{"compound": "ordered CdSe0.8Te0.2", "space_group": "R3m, No. 160", "method": "HSE", "formation energy per atom [eV/atom]": -0.72}
{"compound": "AgTeO3", "space_group": "P21/m, No. 11", "method": "HSE", "lowest zone-center optical phonon frequency (negative if imaginary) [cm^-1]": 23.67}
{"compound": "ordered CdS0.75Se0.25", "space_group": "I4/mmm, No. 139", "system": "+2% strain applied along the [100] axis", "method": "MACE-MPA-0 (machine-learned potential)", "volume [Å³ per atom]": 21.8}
{"compound": "Ni4RhCoLu6", "space_group": "I4/mmm, No. 139", "method": "r²SCAN", "average DOS within approximately ±0.4 eV of the Fermi level [states/eV per atom]": 0.550, "electron spin polarization in an energy window around EF [%]": 0.23, "highest zone-center phonon frequency of the computed cell [cm^-1]": 165.1, "maximum atom-resolved spin moment [μB]": 1.376, "mixing energy relative to Lu3RhNi2 and Lu3CoNi2 in the P4/mmm structure [meV per atom]": 6.497}